Calculated properties

According to r2SCAN, a substitutional sulfur impurity at the oxygen site in Sr2ZrAlO6 (space group I4/mmm) (sublattice concentration 1/18) has a density of states within about 0.4 eV of the Fermi level of 0.477 states/eV per atom.
At the r2SCAN+D3(BJ)-ATM+SOC level, Hf5Sn3 (space group P63/mcm) shows a density of states within about 0.4 eV of the Fermi level of 0.568 states/eV per atom.
At the r2SCAN+SOC level, a substitutional iridium impurity at the platinum site in A15 Mo3Pt (space group Pm-3n) (25% Ir substitution) (remark: doubtful) shows a density of states within about 0.4 eV of the Fermi level of 0.996 states/eV per atom.
At the r2SCAN+rVV10 level, a substitutional silver impurity at the iron site in CsCl-type FeSi (6.25% Ag substitution) (remark: doubtful) shows a density of states within about 0.4 eV of the Fermi level of 0.394 states/eV per atom.
According to BEEF-vdW, a neutral missing palladium atom (site 2 of 3) in Pd3Al (space group P4/mbm) (32-atom simulation cell) has a density of states within about 0.4 eV of the Fermi level of 0.547 states/eV per atom.
According to r2SCAN+rVV10, Ca4PdAg (space group P4/mcc) has a density of states within about 0.4 eV of the Fermi level of 0.633 states/eV per atom.
At the HSE12s level, SrPdSi (space group P213) shows a density of states within about 0.4 eV of the Fermi level of 0.244 states/eV per atom.
According to HSE06, a substitutional germanium impurity at the carbon site in Ni6In2C (space group P4/mmm) (sublattice concentration 1/4) has a density of states within about 0.4 eV of the Fermi level of 0.429 states/eV per atom.
According to HISS+SOC, a neutral C vacancy (next to 3 Mo and 1 W) in W2MoSiC4 (space group P3m1) (32-atom cell) has a density of states within about 0.4 eV of the Fermi level of 0.365 states/eV per atom.
According to AM05, Sr3RuO6 (space group R-3) has a density of states within about 0.4 eV of the Fermi level of 0.424 states/eV per atom, a spin polarisation near the Fermi level of 72.41 % and a largest spin moment on one atom of 1.258 μB.
At the r2SCAN level, Sc4NS (space group C2/m) shows a density of states within about 0.4 eV of the Fermi level of 0.623 states/eV per atom.
At the LDA level, a substitutional titanium impurity at the vanadium site (next to 1 Al, 7 Cr and 6 V) in V6Cr5Al (space group C2/m) (sublattice concentration 1/12) shows a density of states within about 0.4 eV of the Fermi level of 0.971 states/eV per atom.
At the r2SCAN level, O substituting for As (site 7 of 8) in InAl3B4As8 (space group Cm) (1 in 24) shows a density of states within about 0.4 eV of the Fermi level of 0.088 states/eV per atom.
According to r2SCAN, a substitutional sulfur impurity at the nitrogen site in Ca3ZnN (space group Pm-3m) (sublattice concentration 1/8) has a density of states within about 0.4 eV of the Fermi level of 0.595 states/eV per atom.
At the r2SCAN+SOC level, a substitutional molybdenum impurity at the niobium site (site 2 of 2) in NbIr (space group Pmma) (sublattice concentration 1/12) shows a density of states within about 0.4 eV of the Fermi level of 0.812 states/eV per atom.
At the vdW-DF-cx level, a substitutional gold impurity at the palladium site in Ca3PdAg2 (space group P4/mmm) (sublattice concentration 1/4) shows a density of states within about 0.4 eV of the Fermi level of 0.579 states/eV per atom.
At the r2SCAN level, ordered Ba0.75Sr0.25Au (space group Im-3m) shows a density of states within about 0.4 eV of the Fermi level of 0.721 states/eV per atom.
According to r2SCAN, W4ReMo3Sn4 (space group Amm2) has a density of states within about 0.4 eV of the Fermi level of 0.398 states/eV per atom and an energy of mixing from WMoSn and WReSn in the I4/mmm structure of -8.389 meV/atom.
According to HISS, a substitutional aluminum impurity at the gallium site in Sc3GaO (space group P63/mmc) (sublattice concentration 1/6) has a density of states within about 0.4 eV of the Fermi level of 0.632 states/eV per atom.
According to TM, a neutral Bi vacancy in Ba2Cu3BiO6 (space group P4/mmm) (48-atom cell) has a density of states within about 0.4 eV of the Fermi level of 0.616 states/eV per atom.
At the HISS level, a neutral missing sulfur atom (site 5 of 6) in Ta3WS6Te2 (space group P1) (24-atom simulation cell) shows a density of states within about 0.4 eV of the Fermi level of 0.363 states/eV per atom.
According to rev-vdW-DF2, HfNb3WC5 (space group R3m) has a density of states within about 0.4 eV of the Fermi level of 0.327 states/eV per atom.
According to r2SCAN, a substitutional bismuth impurity at the tin site in La4Ag3Sn (space group I4/mmm) (sublattice concentration 1/4) has a density of states within about 0.4 eV of the Fermi level of 0.972 states/eV per atom.
According to r2SCAN, a neutral Mn vacancy (next to 6 Co and 6 Ni) in Mn3Co4Ni5 (space group Amm2) (24-atom cell) has a density of states within about 0.4 eV of the Fermi level of 0.754 states/eV per atom, a spin polarisation near the Fermi level of -54.50 %, a net spin moment of the cell of 39.45 μB and a largest spin moment on one atom of 3.602 μB.
According to PBEsol, a substitutional bismuth impurity at the scandium site (14-fold site) in Sc3GeN (space group Cmcm) (sublattice concentration 1/18) has a density of states within about 0.4 eV of the Fermi level of 0.672 states/eV per atom.
At the r2SCAN+SOC level, a neutral missing scandium atom (next to 12 Al, 1 Hf and 3 Sc) in Sc3HfAl8 (space group Cm) (36-atom simulation cell) shows a density of states within about 0.4 eV of the Fermi level of 0.466 states/eV per atom.
At the TASK level, SrMgZnGa2 (space group I-4m2) shows a density of states within about 0.4 eV of the Fermi level of 0.352 states/eV per atom.
According to PBEsol, Ti2CN (space group P3m1) has a density of states within about 0.4 eV of the Fermi level of 0.305 states/eV per atom.
At the HISS level, a neutral hydrogen interstitial defect in SrAu11Cu (space group P-1) (26-atom simulation cell) shows a density of states within about 0.4 eV of the Fermi level of 0.205 states/eV per atom.
According to r2SCAN+SOC, a substitutional gallium impurity at the germanium site in WMoGeSi3 (space group Cmcm) (25% Ga substitution) has a density of states within about 0.4 eV of the Fermi level of 0.202 states/eV per atom.
At the GFN1-xTB (tight binding) level, a substitutional chlorine impurity at the selenium site in Zr2Se (space group P63/mmc) (sublattice concentration 1/8) (remark: doubtful: it relaxed to a cell whose proportions differ from the given one's by over 8%) shows a density of states within about 0.4 eV of the Fermi level of 4.343 states/eV per atom.
At the rMS-RPBEl level, a substitutional palladium impurity at the silver site in Ba4AgZn (space group P4/mmm) (25% Pd substitution) shows a density of states within about 0.4 eV of the Fermi level of 0.995 states/eV per atom.